Compound, System, Method, Remark, Result
Si(001)-(2×1)-H surface, "reaction H* + H* → H2(g) (recombinative desorption; both atoms leave one Si atom) with both atoms from the first of two neighbouring top atoms that aren't dimerised (SiH-H and GeH-H), 2.36 nm² supercell", RPBE//r2SCAN+rVV10, r2SCAN+rVV10 missed its lab check on barriers, reaction barrier 1.89 eV; activation energy of the reverse reaction starting from the adsorbed products 0.22 eV
β-Si3N4(0001) substrate with reactive-site densities of 6.0 NH2/nm² and 6.0 NH/nm², "reaction N-AlMeCl* + NH3 → N-AlCl(NH2)* + CH4 (co-reactant's ligand exchange; following N-H* + AlMe2Cl → N-AlMeCl* + CH4; the grafted Al is bonded to one N and two NH2 of the surface), 1.50 nm² supercell", r2SCAN+rVV10, this method missed its lab check on barriers, "surface reaction barrier from the adsorbed reactant, E_act 1.41 eV; E_TS relative to separated reactants 1.02 eV; reverse barrier relative to an intermediate state 2.54 eV"
amorphous SiO2 surface with a coverage of 4.1 OH/nm², "etch step (*O)3SiCl + Cl2(g) → (*O)2SiCl2 + *OCl (Cl2 breaking the Si-O back bond), Si site with initial Si-O bond lengths of 1.61, 1.63 and 1.64 Å and Si-Cl of 2.01 Å, cleavage of the 1.64 Å bond, 1.45 nm² surface cell", r2SCAN+rVV10, "this method missed its lab check on barriers; a lower path may exist; one patch of a glass that a learned potential made; one site of one small amorphous model; the surface is metastable, as it has a lower form", "E(TS) − E(adsorbed reactants) 2.96 eV; TS energy relative to isolated reactants 2.50 eV; reverse barrier 2.15 eV; E_a,overall (largest value of later-state energy minus earlier-state energy) 2.96 eV"
Si(001)-(2×1)-H surface, "reaction Si3H8(g) + H* → SiH3* + Si2H6(g) (exchange with a surface group; the molecule's Si atom gives one of its own H atoms to the leaving group, and takes the surface's) at a surface Ge atom next to Ge, 2.36 nm² supercell", ωB97M-V//r2SCAN+rVV10, not checked against measurements, "surface reaction barrier from the adsorbed reactant, E_act 2.04 eV; E_TS relative to separated reactants 1.43 eV; activation energy of the reverse reaction starting from the adsorbed products 2.18 eV; overall reaction barrier, maximum energy rise from any state to a subsequent state, including product desorption 2.04 eV"
"Al2O3 (amorphous, F coverage 7.2 nm⁻²)", "etch step *AlF2 + *O + HF(g) + H2O(g) → *AlF2-F + *O-H + H2O(g) (HF splitting its H-F bond over AlF2 and O, with H2O as the proton's relay), Al site starting with two Al–F bonds (1.65, 1.72 Å) and two Al–O bonds (1.79, 1.82 Å), 1.11 nm² periodic cell", RPBE//r2SCAN+rVV10, "not checked against measurements; a higher saddle may lie on the way; one patch of a glass that a learned potential made; one site of one small amorphous model; other bonds change too; the barrier may be largely the molecule's release from another site; the saddle covers only a later part of the step; the surface is metastable, as it has a lower form", E(TS) − E(adsorbed reactants) 0.88 eV; TS energy relative to isolated reactants -0.64 eV
OH-terminated amorphous HfO2 (6.7 OH nm⁻²), "reaction O-H* + HfCpCl3 → O-HfCl3* + CpH (HfCpCl3 = trichloro(cyclopentadienyl)hafnium), surface cell area 1.19 nm²", ωB97M-V//r2SCAN+rVV10, r2SCAN+rVV10 missed its lab check on barriers; one patch of a glass that a learned potential made, "E_TS − E_IS, with the adsorbed state as initial state (IS) 1.43 eV; E_TS relative to the separated reactants -1.13 eV"